DFT results

PBE0-D3(BJ) on r2SCAN+rVV10 geometries run on methyl-terminated OSG (SiCOH) with Me/Si ≈ 0.33 (Si₃₀C₁₀O₅₅H₃₀ cell), reaction Si-CH3 + H2O → Si-OH + CH4 of one molecule with one Si-CH3 bond, scission of one 1.83 Å bond chosen for its low-energy product, with 3 O and 1 C around the attacked silicon and 3 H and 1 Si around the leaving carbon, whose other bonds lie 109°, 112° and 113° from it (remark: the same calculation in r2SCAN+rVV10 missed its lab check on reaction energies; the glass is a bond-switching model) finished: energy change on reaction (starting from the free gas and the empty glass, by-product lost to the gas phase, negative if energetically favoured) = -1.30 eV
transition-state theory on optB88-vdW//r2SCAN+rVV10 run on hydroxylated m-ZrO₂(-111) surface (4.5 bridging OH/nm²), tricarbonyl(trimethylenemethane)ruthenium adsorbed on a full inhibitor layer of bis(dimethylamino)dimethylsilane (bound by SiMe2(NMe2)2 + H* → SiC4H12N* + C2H7N; 2.3 per nm²), supercell area 1.33 nm², p_gas = 10 Pa (remark: not checked against measurements; the reference layer relaxed to a lower form; with estimated vibrations) finished: common logarithm of the fraction of sites occupied by the intact molecule at equilibrium at 250 °C, disregarding reactions = -9.7
r2SCAN+rVV10//rev-vdW-DF2 run on formation of CH₃* and SiF₃* from SiF₃CH₃* on (10-11)-oriented hexagonal MoSi₂ with a terminating Si layer (remark: not checked against measurements) finished: ΔEr (each adsorbed species calculated separately) = -0.39 eV
rev-vdW-DF2 run on NH₂* → NH* + H* on Mo(110) precovered with 7.1 × 10¹⁴ NH cm⁻², 1.12 nm² of surface per periodic cell (remark: not checked against measurements; the layer rearranges into a higher form than its reference, and a lower one may exist; the layer has a lower arrangement that the search missed; the search may have missed a lower arrangement of the layer) finished: ΔEr (each adsorbed species calculated separately) = -0.55 eV
DFT-HSE06 run on monoclinic HfO2 in P21/c, interstitial W, charge +1, spin 1/2, about C1 symmetry, nucleus: Hf with 7 O at 2.10 to 2.26 Å and 1 W at 2.84 Å, 2.84 Å from the atom with the most spin finished: integrated spin magnetization in the atom's Voronoi volume = 0.010 electrons, d-orbital spin population in the atom's PAW sphere = 0.010 electrons
DFT-HSE06 run on α-quartz silica in P3₂21, #154, point defect V_Si, spin magnetic moments of 1 and 0 μB in charge states -1 and -2, respectively, metastable in charge state -1 (remark: one charge is never the lowest (negative U); such values missed their lab check) finished: relaxation energy in charge state -1, from the equilibrium geometry of charge state -2 = 1.34 eV, Huang–Rhys factor S for relaxation in charge state -1 from the geometry of charge state -2 = 29, effective phonon energy ħΩ in charge state -1, along the -1/-2 configuration coordinate = 39 meV, relaxation energy in charge state -2, from the equilibrium geometry of charge state -1 = 1.41 eV, Huang–Rhys factor S for relaxation in charge state -2 from the geometry of charge state -1 = 28, effective phonon energy ħΩ in charge state -2, along the -1/-2 configuration coordinate = 43 meV
r2SCAN ΔSCF run on amorphous multicomponent oxide with In, Ga and Zn cations in a mole ratio of 4:2:3, O atom (of a hydroxyl; neighbours Zn at 1.96 Å (which has 3 O), In at 2.08 Å (6 O); H at 0.970 Å; 0.97 Å from the defect) at an O vacancy holding two H (charge +2; as one H on metal and a hydroxyl; the missing O was bonded to 3 In and 1 Zn; nearest metals In at 2.0 Å, Zn at 2.1 Å, In at 2.3 Å, In at 2.7 Å and Ga at 3.1 Å) (remark: a learned potential made the glass; without the cell's charged background, about 0.2 eV higher per unit of positive charge) finished: ΔEB(O 1s) with respect to the pristine-film O average = 1.21 eV
ωB97M-V//ωB97X-D3(BJ) run on the gas-phase abstraction Co(acac)2 + H → Co(CH3C(O)CHC(CH2)O)(acac) + H2, acac: acetylacetonate finished: Eckart-barrier tunneling enhancement factor at the highest saddle point at 100 °C = 4.7, Eckart-barrier tunneling enhancement factor at the highest saddle point at 200 °C = 2.5, Eckart-barrier tunneling enhancement factor at the highest saddle point at 300 °C = 1.9, Eckart-barrier tunneling enhancement factor at the highest saddle point at 400 °C = 1.6
optB88-vdW//rev-vdW-DF2 run on Rh(CH₂CHCH₂)(CO)₂* + O* → Rh(CH₂CHCH)(CO)₂* + OH* on Rh(211) (remark: this method puts whole depositions too far uphill) finished: ΔEr (each adsorbed species calculated separately) = -0.23 eV
LAK on r2SCAN geometries run on low-density amorphous structure of InGaZnO₄ at 5.53 grams per cubic centimetre, O atom (neighbours Ga at 1.94 Å (which has 4 O), Zn at 2.04 Å (4 O), In at 2.26 Å (4 O), In at 2.32 Å (6 O); 2.91 Å from the defect) at an O vacancy holding one H (charge +1; as H on metal; the missing O was bonded to 2 In and 1 Zn; nearest metals In at 1.9 Å, In at 2.0 Å, In at 3.2 Å, Zn at 3.4 Å and In at 3.4 Å) (remark: such values missed their lab check; a learned potential made the glass; includes a lasting rearrangement of the glass; the sign means little, as η is near 1) finished: C_Q(¹⁷O) = -3.17 MHz, electric field gradient asymmetry parameter = 0.99
r2SCAN with HSE06 band edges run on rutile titanium dioxide in P4₂/mnm, #136, point defect Kᵢ, at the chemical-potential limit giving the lowest formation energy, Δμ(K) = -1.8 eV (elemental reference) (remark: a lower state may be missing; not checked against measurements) finished: formation energy in the +1 charge state with the Fermi level at the valence band maximum = 2.13 eV, midgap formation energy = 3.82 eV
DFT-r2SCAN run on single oxygen vacancy co-decorated with H and F near the amorphous Al₂O₃/amorphous InGaZnO₄ heterointerface, distance from interface 2 into the amorphous Al₂O₃: 0.4 Å (remark: one site in one model; includes a wider rearrangement of the stack; an unsure charge correction; a lower structure may be missing; not checked against measurements) finished: reaction energy for passivation with H₂ and F₂ molecules as sources and sinks of atoms (negative if exothermic), EF at mid-gap of amorphous InGaZnO₄ = -5.05 eV, passivation reaction energy (negative if exothermic) from HF (Fermi level at mid-gap of amorphous InGaZnO4) = -2.23 eV
r2SCAN + transition-state theory with r2SCAN vibrations run on orthorhombic NiSi (nickel monosilicide) in Pnma, #62, 0.2 at.% Si-rich (remark: this method missed its lab check on diffusion in compounds; a lower path may exist) finished: Ea of the formula-unit net-transport diffusivity (not tracer) at 300 °C, ∥ c = 2.77 eV, log10[Df.u. (cm² s⁻¹)] for net mass transport, not tracer diffusion, at 100 °C, ∥ c = -38.4, log10[Df.u. (cm² s⁻¹)] for net mass transport, not tracer diffusion, at 300 °C, ∥ c = -25.4, log10[Df.u. (cm² s⁻¹)] for net mass transport, not tracer diffusion, at 400 °C, ∥ c = -21.8, D0 for net transport of whole formula units (not tracer), ∥ c = 0.09 cm²/s, c-axis activation volume for net diffusive transport of whole formula units (not tracer diffusion) = 0.40 atomic volumes
PBE0-D3(BJ)//ωB97X-D3(BJ) run on loss of H⁻ from SiH(SH) on gas-phase electron attachment to leave neutral Si(SH) (remark: not checked against measurements) finished: thermodynamic threshold energy at 0 K = 2.45 eV
DD-PBE0 run on amorphous indium gallium zinc oxide (In:Ga:Zn = 1:3:6 in atomic ratio) with interstitial hydrogen, model 8 (154 atoms/cell), Fermi level at EC, reservoir ½H₂ (remark: a learned potential made the glass; the activation energy is too high, to judge by measurements) finished: combined formation (lowest) and long-range migration energy, E_f + Eb, in the +1 charge state = 0.88 eV
r2SCAN+rVV10//rev-vdW-DF2 run on reaction TaCp(CO)4* → Ta(cyclo[CCHCHCHCH])(CO)4* + H* on Al-terminated Al3Ta(110) (remark: this method puts whole depositions too far uphill) finished: ΔEr (each adsorbed species calculated separately) = -0.26 eV